Q: What does r²SCAN+rVV10 give for a lone V adatom on F/Si(111) with every first-layer Si atom bearing one F (remark: an idealized termination)?
A: The shortest adatom–F bond length at the global-minimum site is 2.11 Å, the adatom height at the lowest-energy site, relative to the outermost atom of the clean surface is 0.16 Å and the abs(μ_spin) on the adatom (Hirshfeld, lowest site) is 3.30 μB.